| Crystal | Case | Method | Remark | E(+1/0) − E_V, with E_V of InP [eV] |
|---|---|---|---|---|
| vacant oxygen site near the boundary between the Al₂O₃ overlayer and indium-terminated InP(001) | 1.1 Å into the amorphous Al2O3 from interface 1, the upper cation-terminated (001) face of InP against Al2O3, at a site bonded to 2 Al + 1 In | r²SCAN | one site in one model; the same calculation in HSE06 missed its lab check | 0.93 |